Br-doped cubic ZnS (F-43m) with 1.56% of the S sites substituted (4.0×10²⁰ cm⁻³) (periodic neutral impurities, r2SCAN lattice of the undoped host, spin-orbit coupling neglected) was studied in LAK on r2SCAN geometries (remark: not checked against measurements), where its impurity scattering potential for electrons (rms matrix element times cell volume) at q = 0.51 Å⁻¹ and 0.81 eV from the conduction band edge equals 83 eV Å³.
Within r2SCAN ΔSCF on r2SCAN+rVV10 geometries, a surface O atom (bonded to 5 La; 3.3 Å below the adsorbate-free surface's top heavy atom) beside the adsorbed product of the step O-Zr(NEtMe)3* + H2O → O-Zr(NEtMe)2(OH)* + HNEtMe (earlier: Zr(NEtMe)4 binds at O-H and loses NEtMe as HNEtMe) on (0001) face of hexagonal-phase La2O3 after hydroxylation, with OH at an areal density of 10.0 nm⁻² (adsorbed at an areal density of 0.83/nm²) (remark: its lab check passed, but had no case like this; one of several forms of this termination; the surface is metastable, as it has a lower form; the substrate's O line converged slowly; the product may have lower forms) is found to have an initial-state contribution to the O 1s core-level shift relative to the substrate peak of -0.28 eV.
Within r2SCAN + one-dimensional multiphonon theory with HSE06 coupling, a Si_Y center in cubic yttrium oxide (Ia-3) (at the Y site with 6 O neighbors (average distance 2.28 Å), spin moment 0 μB in the -1 charge state and 1 μB in the -2 charge state, with the -2 charge state in a metastable structure) (remark: it has rearranged away from the named sites; one charge would lose its carrier to a band; such values missed their lab check badly, and real capture can be far faster) is found to have an electron trapping cross-section at room temperature, direct multiphonon mechanism, trap charge -1 before capture of 2e-21 cm².
Within r2SCAN, the P_In-Cd_In complex in indium phosphide (InP) (charge -1, atom: P with 3 P at 2.21 to 2.26 Å, part of the defect) is found to have a ground-state Bader charge of P of -0.02 e and a defect-induced change in the Bader charge on phosphorus of 0.80 e.
Within rev-vdW-DF2, the splitting of surface-bound CHCHCHCHC into surface-bound CHCHC and C2H2 on the Si-terminated (210) face of HfSi (b shortest, a longest) (remark: a much lower path may exist) is found to have a d(C–C) at the saddle point for the bond being cleaved of 1.87 Å, an abs(ν_imag) at the TS, rigid slab of 258 cm^-1, a net atomic Bader charges summed over the adsorbate in the transition state of -3.44 e and an E_ZPE(TS) − E_ZPE(IS) of -0.08 eV.
Within LDA, polar Pca2₁ Hf0.25Zr0.75O2 containing Sr on 6.25% of cation sites together with compensating O-site vacancies on 3.12% of O sites (fully relaxed, single Zr23Hf7Sr2O62 SQS) (remark: not checked against measurements) is found to have a calculated VBM–CBM gap (counting any defect levels) of 3.48 eV.
Within HSE06 on r2SCAN geometries, an O atom (bonded to 3 Ga at 1.83 to 2.01 Å) in amorphous In-Ga oxide (In:Ga = 1:5) (defect-free, quenched sample 3) (remark: such values missed their lab check; a learned potential made the glass) is found to have a ¹⁷O quadrupole coupling C_Q (eQV_zz/h) of 5.36 MHz.
Pd at the Σ19 (116)[1-10] symmetric tilt grain boundary in bcc Mo (one solute atom per 0.61 nm²) was studied in RPBE (remark: only its sign in r2SCAN was checked against measurements), where its Rice-Wang change in cleavage work per impurity atom (negative when embrittling), impurity left in place on cleavage equals -0.69 eV.
An ordered monolayer of the alcohol C10H5F17O (R-OH → RO* + H*, R = 1H,1H,2H,2H-perfluorodecyl, H* on a surface anion) on clean (001) surface of monoclinic HfO2 (areal density 1.9 nm⁻², 1-molecule supercell) was studied in rev-vdW-DF2 (remark: this kind of calculation missed its lab check; such changes were mostly too negative; the surface may rebuild to a lower form; the reference surface relaxed to a lower form), where its Φ_coated − Φ_uncoated (step in E_vac at zero band bending) equals -0.60 eV.
Within r2SCAN, an extra Ni atom in amorphous ZrSiO4 (charge +1, mean over cells' lowest sites) (remark: a learned potential made the glass) is found to have a Bader charge of Ni of 0.81 e and a total magnetic moment of 1 Bohr magnetons.
Within HSE06, Ru on Zn's site in Zn4SeS3 (P-43m) (an ordered alloy) is found to have a shortest Ru–S bond length, q = +2 of 2.23 Å, a displacement of Ru from the lattice site in charge state +2 of 0.03 Å, a shortest Ru–S bond length, q = +1 of 2.28 Å, a displacement of Ru from the lattice site in charge state +1 of 0.16 Å, a shortest Ru–S bond length, q = 0 of 2.41 Å and a displacement of Ru from the lattice site in charge state 0 of 0.09 Å.
the Si-O bond-breaking step in wet etching of Ti silicate by aqueous HF plus H3O⁺ (cluster model Si(OH)3-OTi(OH)3) (explicit solvation by 3 extra waters, 1 molar etchant in preassociated form, associative channel) was studied in PBE0-D3(BJ)/SMD//B3LYP-D4 (remark: this method missed its lab check; includes the metal's uptake of water; the metal may hold too few waters; forms with a further bridge, which can be much lower, were left out), where its free energy of the pre-reaction complex with respect to the isolated reactants at 25 °C equals -14.2 kJ mol⁻¹, its Gibbs free energy of the first transition state (Si-F bond formation and H transfer) relative to the separated reactants at 25 °C equals 22.2 kJ mol⁻¹, its Gibbs free energy change for forming the intermediate adduct from the separated reactants at 25 °C equals -13.9 kJ mol⁻¹, its ΔG of TS2 vs. separated reactants (Si–O cleavage, 25 °C) equals 14.2 kJ mol⁻¹ and its G(product complex) − G(separated reactants) at 25 °C equals -7.8 kJ mol⁻¹.